At the DFT (PBE) level, Mg substituting for Mn in Hf2Mn (Fd-3m) (1 in 8) (remark: doubtful: it includes the strain energy of another functional's geometry) shows a substitution energy of 1.63 eV. According to PET-OMat-S (machine-learned potential), Hg substituting for Li (site 1 of 2) in Li2TaNbO6 (R3) (1 in 8) has a substitution energy of 4.90 eV. According to DFT (PBE), a Li-on-Cu substitution (Li_Cu) in AlCu (P-6m2, hexagonal) (sublattice concentration 1/18) has a substitution energy of -0.11 eV. According to rev-vdW-DF2, a Sn-on-Cr substitution (Sn_Cr) in CrInO2Cl2 (Pmm2, orthorhombic) (sublattice concentration 1/4) has a substitution energy of 1.00 eV.